Computed values

[DFT (PBEsol)] BaCu2Ni [#160]: resistivity ρ at 300 K = 12 micro-ohm cm
[DFT (PBEsol)] Hf3InB [#221] (remark: doubtful: two programs disagree under PBEsol): resistivity ρ at 300 K = 49 micro-ohm cm
[DFT (PBEsol)] Zr4RuRh [P4/mmm]: resistivity ρ at 300 K = 26 micro-ohm cm
[DFT (PBEsol)] TaAl [P4/nmm], on the lattice of WAl: resistivity ρ at 300 K = 28 micro-ohm cm; vs experiment: unstrained TaAl (phase not stated): resistivity 27 μΩ cm
[DFT (PBEsol)] LiRu2B2 [P4/mbm]: resistivity ρ at 300 K = 38 micro-ohm cm
[DFT (PBEsol)] PtAg5 [#187]: resistivity ρ at 300 K = 3 micro-ohm cm
[DFT (PBEsol)] Ti3Ga [#139]: resistivity ρ at 300 K = 41 micro-ohm cm
[DFT (PBEsol)] PdTeSe [Pmn21]: resistivity ρ at 300 K = 58 micro-ohm cm
[r2SCAN meta-GGA] NbTi2MoB4 [Amm2], on the lattice of NbW2MoB4: resistivity ρ at 300 K = 16 micro-ohm cm
[DFT (PBEsol)] W3Ag [#71]: resistivity ρ at 300 K = 29 micro-ohm cm
[r2SCAN meta-GGA] ZrAuAl2 [P4/mmm]: resistivity ρ at 300 K = 15 micro-ohm cm
[DFT (PBEsol)] MgAuSb [F-43m]: resistivity ρ at 300 K = 19 micro-ohm cm
[DFT (PBEsol)] Lu2NiZn [Fm-3m] (remark: doubtful: two programs disagree under PBEsol): resistivity ρ at 300 K = 21 micro-ohm cm
[r2SCAN meta-GGA] RuAu3 [Cmmm], on the lattice of RuRh3: resistivity ρ at 300 K = 10 micro-ohm cm
[r2SCAN meta-GGA] Mo2Al3 [#12]: resistivity ρ at 300 K = 59 micro-ohm cm
[DFT (PBEsol)] Zr3HfZn4 [#123] (remark: doubtful): resistivity ρ at 300 K = 32 micro-ohm cm
[r2SCAN meta-GGA] HfTaCSb [#186], using the HfZrCSb cell parameters: resistivity ρ at 300 K = 33 micro-ohm cm
[r2SCAN meta-GGA] YRh4P3 [#123], using the CaRh4P3 cell parameters: resistivity ρ at 300 K = 32 micro-ohm cm
[DFT (PBEsol)] HfNb3V2N6 [#156]: resistivity ρ at 300 K = 29 micro-ohm cm
[r2SCAN meta-GGA] BaCaZnCd [F-43m] (remark: doubtful): resistivity ρ at 300 K = 54 micro-ohm cm
[DFT (PBEsol)] V2Cu [#69], using the V2Pd cell parameters: resistivity ρ at 300 K = 29 micro-ohm cm
[r2SCAN meta-GGA] AgZr2Sn [#139]: resistivity ρ at 300 K = 38 micro-ohm cm
[DFT (PBEsol)] LuRuSn [#129]: resistivity ρ at 300 K = 32 micro-ohm cm
[r2SCAN meta-GGA] Mo3Al5 [Cmmm], on the lattice of Ta3Al5: resistivity ρ at 300 K = 66 micro-ohm cm
[r2SCAN meta-GGA] Sc3HfZn4 [#123]: resistivity ρ at 300 K = 35 micro-ohm cm
[r2SCAN meta-GGA] TiRu3 [#194] (remark: doubtful): resistivity ρ at 300 K = 63 micro-ohm cm
[r2SCAN meta-GGA] LaIn2Ge2 [#164]: resistivity ρ at 300 K = 65 micro-ohm cm
[DFT (PBEsol)] WTaMoRu [#99], using the TiTaMoRu cell parameters: resistivity ρ at 300 K = 48 micro-ohm cm
[DFT (PBEsol)] Pt2Te2SeS [#6] (remark: doubtful: it relaxed to a cell whose proportions differ from the given one's by over 8%): resistivity ρ at 300 K = 29 micro-ohm cm
[DFT (PBEsol)] La2CuGa [Pmm2]: resistivity ρ at 300 K = 87 micro-ohm cm
[DFT (PBEsol)] Ba2SrCd2 [#164], using the Ba2SrIn2 cell parameters: resistivity ρ at 300 K = 98 micro-ohm cm
[r2SCAN meta-GGA] V2PdN [R-3m]: resistivity ρ at 300 K = 28 micro-ohm cm